First-principles data

HSE06 gives an oxygen vacancy (V_O) in CaTe2O5 in P2_1/c, No. 14 (atomic position 4e: 0.48, 0.61, 0.09) (remark: further charges may be stable) a (+2/0) level relative to the valence band maximum of 2.36 eV and a (+2/0) level's depth below the conduction band minimum of 2.35 eV.
HSE06 gives CaFeF5(10-4) in P2_1/c, No. 14 (terminated by 2 F over CaFeF, from the bulk band edges) an ionization energy of 9.2 eV.
PBE0 predicts that the strontium-yttrium pair (Sr_La–Y_La) in A-La2O3 has an Eb for (Sr_La–Y_La)⁰ formed from Sr_La⁰ + Y_La⁰ (positive if bound) of 0.17 eV and an Eb for (Sr_La–Y_La)⁻¹ formed from Sr_La⁻¹ + Y_La⁰ (positive if bound) of 0.01 eV.
r2SCAN predicts that the (001) surface of NbCoSi in Pnma (ending in Co over Si) has an electron work function of 4.5 eV.
r2SCAN+rVV10 gives vulcanite CuTe a closest Cu–Te contact distance of 2.59 angstrom.
r2SCAN+U gives the (100) surface of Co2SiO4 in Pnma (ending in Co over 2 O) a shift of the outer Co atoms toward the vacuum, relative to the slab midplane of -0.41 angstrom.
r2SCAN with HSE06 band edges gives a phosphorus atom occupying a sulfur lattice site (P_S) in Ca(SCN)2 in C2/c, No. 15 (μi fixed by the host's decomposition phases) a formation energy for EF in the middle of the band gap of 3.24 eV.
r2SCAN with HSE06 band edges gives a lanthanum-on-indium antisite (La_In) in orthorhombic LaInO3 an emission FWHM at 300 K for electron capture in charge state +1 of 0.63 eV.
r2SCAN with HSE06 band edges gives a fluorine atom occupying an oxygen lattice site (F_O) in yavapaiite-type BaSn(PO4)2 (4i site at (0.31, 0, 0.88), under the growth conditions most favorable for the defect) a formation energy at the VBM for charge state +1 of -2.80 eV and a formation energy at the VBM for charge state -1 of 5.91 eV.
r2SCAN+rVV10 gives Pd2IrTe6 in P-31m, No. 162 a strain ε of the layer when freed from the bulk of -3.6 %, a center-to-center distance between adjacent layers in the bulk of 5.23 angstrom and a minimum interlayer atom–atom distance of 3.39 angstrom.
HSE06 predicts that Cu2O(021) in Cmcm, No. 63 (terminated by a half layer of Cu over Cu and O, from the bulk band edges) has an electron affinity (EA) of 3.7 eV. As measured, Cu2O (cuprite, Pn-3m) has an electron affinity of 3.1 eV (300 K, approximate value).
r2SCAN gives the (010) surface of Bi3AlO6 in Cmc21 (ending in 2 O over O) a shift of the outer O atoms toward the vacuum, relative to the slab midplane of -0.10 angstrom.
r2SCAN+rVV10 gives the (110) surface of BaTe3 in P-421m (ending in half a plane of Ba over Te) a shift of the outer Ba atoms toward the vacuum, relative to the slab midplane of -0.60 angstrom.
r2SCAN+rVV10 predicts that Hg5TeSe4(10-10) in P3m1, No. 156 (terminated by Hg5Te2Se3 over Hg5Se5 and, on the other side, terminated by Hg5Se5 over Hg5Te2Se3) has an average surface energy of the two slab faces of 0.24 J/m² and a mean direction-averaged surface stress (tensile positive) of 0.2 N/m.
r2SCAN gives L21 Ru2TiSi(100) (terminated by a half layer of Ru over TiSi, from the bulk band edges) an electron affinity (EA) of 3.2 eV.
HSE06 gives a statistically disordered mixed crystal of Zr0.925Ge0.075O2 in P2_1/c, No. 14 a theoretical energy gap including spin-orbit interaction of 5.15 eV.